Simulation summary

formula  system  functional  remark  result
amorphous InGaZnO4  Ga atom (bonded to 5 O; 3.25 Å from the defect) at interstitial H (charge -1; as a hydroxyl; nearest metals Zn at 2.3 Å, Zn at 2.5 Å, Zn at 2.6 Å, In at 2.7 Å and Ga at 3.3 Å)  LAK on r2SCAN geometries  such values missed their lab check; a learned potential made the glass; it may ionize in a larger cell; metals trap two of the electrons, and in HSE06 such forms are almost never as stable as charge +1  quadrupole coupling C_Q of ⁷¹Ga 11.3 MHz
amorphous Ga2O3  Ga atom (bonded to 4 O at 1.84 to 1.93 Å), no defects, quench #4  r²SCAN  such values missed their lab check; a learned potential made the glass  quadrupole coupling C_Q of ⁷¹Ga -17.9 MHz; field-gradient asymmetry η 0.83